DFT results

gas-phase reaction BiH2(OtBu) → BiH2 + OtBu; a collision-limit estimate on r²SCAN-D4//PBE0-D3(BJ) (remark: not checked against measurements); log₁₀ of the upper-bound high-pressure-limit rate coefficient in s⁻¹ at 200 °C -5.2; log₁₀ of the upper-bound high-pressure-limit rate coefficient in s⁻¹ at 300 °C -1.1; log₁₀ of the upper-bound high-pressure-limit rate coefficient in s⁻¹ at 400 °C 1.7
gas-phase reaction AlH2(OtBu) → AlH2 + OtBu; a collision-limit estimate on ωB97M-V//PBE0-D3(BJ) (remark: not checked against measurements); log₁₀ of the upper-bound high-pressure-limit rate coefficient in s⁻¹ at 200 °C -35.9; log₁₀ of the upper-bound high-pressure-limit rate coefficient in s⁻¹ at 300 °C -26.4; log₁₀ of the upper-bound high-pressure-limit rate coefficient in s⁻¹ at 400 °C -19.7
gas-phase reaction YCl2Br → YCl2 + Br; a collision-limit estimate on ωB97M-V//PBE0-D3(BJ) (remark: not checked against measurements); log₁₀ of the upper-bound high-pressure-limit rate coefficient in s⁻¹ at 200 °C -32.9; log₁₀ of the upper-bound high-pressure-limit rate coefficient in s⁻¹ at 300 °C -24.3; log₁₀ of the upper-bound high-pressure-limit rate coefficient in s⁻¹ at 400 °C -18.2
gas-phase reaction Sr(dmae)2 → Sr(dmae) + dmae, dmae: 2-dimethylaminoethoxo; a collision-limit estimate on PBE0-D3(BJ) (remark: not checked against measurements); log₁₀ of the upper-bound high-pressure-limit rate coefficient in s⁻¹ at 200 °C -23.6; log₁₀ of the upper-bound high-pressure-limit rate coefficient in s⁻¹ at 300 °C -15.8; log₁₀ of the upper-bound high-pressure-limit rate coefficient in s⁻¹ at 400 °C -10.4
gas-phase reaction Ru(tfac)3 → Ru(tfac)2 + tfac, tfac: trifluoroacetylacetonato; a collision-limit estimate on PBE0-D3(BJ) (remark: not checked against measurements); log₁₀ of the upper-bound high-pressure-limit rate coefficient in s⁻¹ at 200 °C -13.2; log₁₀ of the upper-bound high-pressure-limit rate coefficient in s⁻¹ at 300 °C -7.1; log₁₀ of the upper-bound high-pressure-limit rate coefficient in s⁻¹ at 400 °C -2.8
gas-phase reaction AlH2(hmds) → AlH2 + hmds, hmds: bis(trimethylsilyl)amido; a collision-limit estimate on CCSD(T)//PBE0-D3(BJ) (remark: not checked against measurements); log₁₀ of the upper-bound high-pressure-limit rate coefficient in s⁻¹ at 200 °C -32.4; log₁₀ of the upper-bound high-pressure-limit rate coefficient in s⁻¹ at 300 °C -23.3; log₁₀ of the upper-bound high-pressure-limit rate coefficient in s⁻¹ at 400 °C -17.0
gas-phase reaction Ni(MeCp)(allyl) → Ni(allyl) + MeCp; a collision-limit estimate on ωB97M-V//PBE0-D3(BJ) (remark: not checked against measurements; unsure, as CCSD(T) disagrees); log₁₀ of the upper-bound high-pressure-limit rate coefficient in s⁻¹ at 200 °C -19.2; log₁₀ of the upper-bound high-pressure-limit rate coefficient in s⁻¹ at 300 °C -12.3; log₁₀ of the upper-bound high-pressure-limit rate coefficient in s⁻¹ at 400 °C -7.4
the gas-phase reaction Y(vinyl)3 → Y(vinyl)2 + vinyl; a collision-limit estimate on CCSD(T)//PBE0-D3(BJ) (remark: not checked against measurements); log₁₀ of the upper-bound high-pressure-limit rate coefficient in s⁻¹ at 200 °C -18.9; log₁₀ of the upper-bound high-pressure-limit rate coefficient in s⁻¹ at 300 °C -12.3; log₁₀ of the upper-bound high-pressure-limit rate coefficient in s⁻¹ at 400 °C -7.6